DFT results

Task: estimate the ωB97M-V/C-PCM//B3LYP-D4 result for the cleavage of the Sn–O bond by aqueous F⁻ in the Sn(OH)$_3$-OSn(OH)$_3$ cluster model of SnO$_2$ (4 additional explicit water molecules, 1 M etchant, pathway in which the metal first binds the incoming group) (remark: this method missed its lab check; includes the metal's uptake of water; the metal may hold too few waters; forms with a further bridge, which can be much lower, were left out).
Answer: ΔG‡(TS1) vs. separated reactants (Sn–F formation, 25 °C) -87.9 kJ mol⁻¹, intermediate free energy referenced to the free reactants (bond not yet broken, entering group other than water bonded to the metal, 25 °C) -152.0 kJ mol⁻¹, free energy of the second transition state (Sn–O bond breaking) relative to the isolated reactants at 25 °C -106.4 kJ mol⁻¹ and Gibbs free energy of the product complex relative to the separated reactants at 25 °C -129.2 kJ mol⁻¹

Q: What does r2SCAN+rVV10 give for the band of the Si-O stretch of O bonded to Hf and Si (mixed with the Si-O stretch of OH bonded to Si; antisymmetric Hf-O stretch of O bonded to Hf and Si; the lower in wavenumber of 2 such; one mode per cell) at the reacting site after the step O-H* + O-HfBr3* → (O)2HfBr2* + HBr (earlier: HfBr4 binds at O-H and loses Br as HBr) on SiO$_2$ (amorphous, surface OH: 4.1 nm⁻²) (A$_{cell}$ = 1.5 nm²) (remark: such values missed their lab check in r2SCAN+rVV10; one small patch, and a learned potential made the glass; the product may have lower forms)?
A: The wave number (harmonic) is 987 cm-1.

Q: What does HSE06 on r2SCAN geometries give for an In atom (bonded to 5 O; 3.69 Å from the defect) at an O vacancy with one H 3.9 Å away (charge -1; as H on metal; the missing O was bonded to 2 In and 1 Zn; the metals nearest to the vacant site are Ga at 1.1 Å, Zn at 1.8 Å, Zn at 2.0 Å, In at 3.3 Å and Zn at 3.4 Å) in amorphous indium gallium zinc oxide with an atomic ratio of In:Ga:Zn = 3:1:1 (remark: such values missed their lab check, which had only other elements; a learned potential made the glass; it may ionize in a larger cell; metals trap two of the electrons, and in HSE06 such forms are almost never as stable as charge +1)?
A: The C_Q(¹¹⁵In) is -303 MHz.

Task: estimate the r2SCAN meta-GGA result for the Cl-Cl pair (Cl off-centre on a vacant Ru site) in ruthenium metal [P6$_3$/mmc] (96-site cell, d = 2.75 Å (sites 2.65 Å apart), no host neighbours in common, CN(Cl–Ru) = 4 for each Cl) (remark: this method missed its lab check on indium's pairs in Cu and Ag; may include binding to the vacancy beside Cl).
Answer: binding energy E$_b$ (positive values indicate an attractive interaction) 1.112 eV

Q: What does transition-state theory on PBEsol with r2SCAN+rVV10's prefactor give for a single Bi adatom at a close-packed step of Au(100) (remark: the same calculation in r2SCAN+rVV10 missed its lab check on barriers)?
A: The single-path rate of adatom descent at the step via the hopping mechanism at 25 °C is 6.8e-08 s⁻¹, the single-path rate of adatom descent at the step via the hopping mechanism at 100 °C is 0.00054 s⁻¹, the single-path rate of adatom descent at the step via the hopping mechanism at 250 °C is 15 s⁻¹ and the single-path rate of adatom descent at the step via the hopping mechanism at 400 °C is 4400 s⁻¹.

Q: What does HSE06 on r2SCAN geometries give for a Ga atom (bonded to 4 O at 1.83 to 1.90 Å) in amorphous indium gallium zinc oxide with an atomic ratio of In:Ga:Zn = 1:2:1 (sample 6, generated by quenching, no defect introduced) (remark: such values missed their lab check; a learned potential made the glass)?
A: The C_Q(⁷¹Ga) is 15.0 MHz.

Task: estimate the DD-PBE0 on HSE06 geometries result for a cobalt-on-magnesium substitution in B1 magnesia (charge -1, spin 1, about Oh symmetry).
Answer: spin population summed over all Co atoms 1.92 electrons, spin population summed over all Mg atoms -0.01 electrons and spin population summed over all O atoms 0.09 electrons

Task: estimate the DFT-LDA result for Tm-doped tetragonal (P42/nmc) HfO$_2$ with Tm on 6.25% of cation sites and compensating vacancies on 1.56% of O sites (cell and ions relaxed to zero stress, single Hf$_{30}$Tm$_2$O$_{63}$ SQS cell) (remark: not checked against measurements).
Answer: mean electronic dielectric constant 5.17

Q: What does HSE06 hybrid DFT give for a regular Ge-Ge bond with added NH near the interface of nitrided GeO2 on Ge(001) (1.1 Å into the Ge from interface 2) (remark: one site in one model; shallow levels aren't counted; a lower structure may be missing; the defect moves or rebonds away from this site)?
A: The stable charge state throughout the Ge band gap is 0.00 e.

Task: estimate the HSE06 at r2SCAN's lattice result for N on O's site next to Zr on La's site in hexagonal La2O3 [P-3m1] (charge 0, at a 4-fold site of O, C3v symmetry, local vibrational mode: the highest of 2, mainly a stretch of Zr-N) (remark: its lab check passed, but had no case like this).
Answer: wave number within the harmonic approximation 752 cm-1

Q: What does rev-vdW-DF2//r2SCAN+rVV10 give for the ligand transfer F* + AlCl(CH3)2 → Cl* + AlF(CH3)2, which hands Cl to a top La atom (originally bonded to 9 F; already with 2 Cl in place of as many F) on LaF$_3$ (0001) surface (A = 1.33 nm² per surface cell) (remark: r2SCAN+rVV10 missed its lab check on barriers; a higher saddle may lie on the way; a lower path may exist; a more strongly bound state lies off this path; the saddle may be that of another motion)?
A: The overall barrier including desorption (largest rise from any state to a later one) is 1.66 eV.

Q: What does DD-r2SCAN give for Ga on Sn's site next to Sb on Sn's site in rutile SnO2 [P42/mnm] (in its lowest form at each charge) (remark: not checked against measurements)?
A: The trap level E$_t$ − E$_v$ (+/0) is 1.00 eV, the rate of change with pressure of E$_T$ − E$_V$ for the (+1/0) level is -7 meV/GPa and the d[E$_C$ − ε(+1/0)]/dP is 61 meV/GPa.

Task: estimate the HSE06 ΔSCF on r2SCAN+rVV10 geometries result for a C atom (in C2H6Ga; bonded to 3 H and Ga; one of 2 alike) of the adsorbed product of the step O-H* + GaMe3 → O-GaMe2* + CH4 on hydroxylated m-HfO$_2$($\bar{1}$11) termination (per nm²: 2.3 terminal OH, 2.3 μ-OH, 2.3 H$_2$O) (at a coverage of 0.76/nm²) (remark: not checked against measurements; the product may have lower forms).
Answer: shift in carbon 1s binding energy from that of carbon bonded to 3 H and Ga in trimethylgallium vapour -0.93 eV

Task: estimate the RPBE on r2SCAN geometries result for a cadmium-on-niobium substitution in niobium subnitride [P$\bar{3}$1m] (remark: not checked against measurements).
Answer: Cd impurity formation energy, referenced to bulk Cd and bulk Nb 3.10 eV

Task: estimate the LAK on r2SCAN geometries result for a Ga atom (bonded to 4 O; to 5 O without the defect; 2.86 Å from the defect) at interstitial H (charge -1; as H on metal; nearest metals Ga at 1.5 Å, Ga at 2.6 Å, Ga at 2.9 Å, In at 2.9 Å and Ga at 3.0 Å) in amorphous In-Ga-O with In:Ga = 1:1 (remark: such values missed their lab check; a learned potential made the glass; usually not the lowest form at this charge; includes a lasting rearrangement of the glass).
Answer: C_Q(⁷¹Ga) 14.4 MHz

Task: estimate the r2SCAN+rVV10//rev-vdW-DF2 result for H$_2$O on Al/Rh-terminated RhAl(110) in the presence of preadsorbed AlCl (3.0 × 10¹⁴ cm⁻²) (lateral cell area: 1.01 nm²) (remark: the same calculation in rev-vdW-DF2 missed its lab check on clean surfaces; the search may have missed a lower arrangement of the layer).
Answer: adsorption energy ΔE$_{ads}$ (exothermic negative) -0.82 eV and shift in adsorption energy vs. the clean surface (positive if weaker) -0.22 eV

Q: What does DD-PBE0 on HSE06 geometries give for a pair made of a magnesium-on-indium substitution and a silicon-on-indium substitution in c-indium sesquioxide (charge +1, spin 1/2, on the In site with 6 O at a mean 2.18 Å and the In site with 6 O at a mean 2.19 Å, about C1 symmetry, nucleus: O with 4 In at 2.13 to 2.23 Å, 2.67 Å from the atom with the most spin) (remark: a lower, rearranged state exists)?
A: The isotropic hyperfine interaction with the oxygen-17 nucleus is -4.53 MHz, the ¹⁷O anisotropic hfi parameter (A∥ − a)/2 is -7.49 MHz, the ¹⁷O NQCC is 0.83 MHz and the integrated spin magnetization in the atom's Voronoi volume is 0.038 electrons.

Task: estimate the HSE06 on r2SCAN geometries result for a Ga atom (bonded to 4 O at 1.82 to 1.87 Å) in amorphous In-Ga-O with In:Ga = 1:5 (sample 7, generated by quenching, no defect introduced) (remark: such values missed their lab check; a learned potential made the glass).
Answer: C_Q(⁷¹Ga) -15.1 MHz

Q: What does r2SCAN meta-GGA give for an In atom (bonded to 6 O at 2.11 to 2.29 Å) in amorphous indium gallium zinc oxide with an atomic ratio of In:Ga:Zn = 2:1:1 (sample 8, generated by quenching, no defect introduced) (remark: such values missed their lab check, which had only other elements; a learned potential made the glass)?
A: The C_Q(¹¹⁵In) is 240 MHz and the electric-field-gradient (EFG) asymmetry η is 0.61.

Q: What does r2SCAN + harmonic transition-state theory give for a host oxygen atom close to the amorphous SiO$_2$/β-Ga$_2$O$_3$($\bar{2}$01) interface (5.7 Å into the amorphous SiO2 from interface 1, total charge +1, reaction: O-H → H on another O, sought towards the channel's middle) (remark: one path at one site in one model; only H's modes are counted; no tunnelling; not checked against measurements)?
A: The forward kinetic isotope effect, k$_H$/k$_D$, at 125 °C is 3.4, the forward kinetic isotope effect, k$_H$/k$_D$, at 400 °C is 2.2, the KIE (k$_H$/k$_D$) of the reverse reaction at 125 °C is 3.5 and the KIE (k$_H$/k$_D$) of the reverse reaction at 400 °C is 2.3.

Task: estimate the rev-vdW-DF2 result for Si$_2$H$_6$ on δ-Ni$_2$Si(100) in the b < a < c setting, Ni-terminated, precovered with Si (13.4 nm⁻²) (lateral cell area: 1.05 nm²) (remark: this method missed its lab check on clean surfaces).
Answer: adsorption energy ΔE$_{ads}$ (exothermic negative) -0.45 eV

Task: estimate the HSE06 (relaxed in HSE06) + transition-state theory with r2SCAN prefactors result for hydrogen interstitial (H_i) in a-In-Ga-Mg-O with In:Ga:Mg = 1:1:1 (154-atom cell, configuration 4) (remark: a learned potential made the glass; the activation energy is too high, to judge by measurements on In-Ga-Zn oxides).
Answer: log10 defect diffusivity (cm²/s), 100 °C, E$_F$ at conduction band minimum, trapping at q = -1 -19.8, log10 defect diffusivity (cm²/s), 200 °C, E$_F$ at conduction band minimum, trapping at q = -1 -15.7, log10 defect diffusivity (cm²/s), 300 °C, E$_F$ at conduction band minimum, trapping at q = -1 -13.1 and log10 defect diffusivity (cm²/s), 400 °C, E$_F$ at conduction band minimum, trapping at q = -1 -11.2

Task: estimate the TASK on r2SCAN+rVV10 geometries result for I-substituted 2H-WS$_2$ (P63/mmc, 1% of S replaced, N_I = 3.7×10²⁰ cm⁻³) (bulk layered structure, periodically repeated neutral impurities, r2SCAN+rVV10 lattice of the pure host, spin-orbit coupling not included) (remark: not checked against measurements; its carriers are neither clearly free nor bound; the conduction band edge is ill-defined).
Answer: dopant-induced energy shift of the lowest level arising from conduction-band-edge splitting in the majority-spin channel -0.182 eV, spectral weight of the lowest majority-spin level of the split conduction band minimum 43 %, doping-induced shift of the second-lowest sublevel of the split conduction band edge (majority spin) 0.012 eV, spectral weight of the second-lowest level into which the conduction band edge splits, majority spin 31 %, majority-spin doping-induced shift of the third-lowest split conduction band edge level 0.057 eV and majority-spin spectral weight of the third-lowest level of the split bottom of the conduction band 17 %

Task: estimate the r2SCAN on r2SCAN+rVV10 geometries result for a C atom (bonded to H, O and 2 C) of intact adsorbed AlMe2(OiPr) on (0001) surface of β-Si$_3$N$_4$ with OH and NH coverages of 6.0 and 6.0 nm⁻² (at a coverage of 0.67/nm²) (remark: the surface is metastable, as it has a lower form).
Answer: C Bader charge (ground state) 0.47 e, C Bader charge (core-hole state, incl. hole charge) -0.58 e and ΔN$_{Bader}$ of the adsorbate (core-hole state minus ground state, overestimates charge transfer) 0.09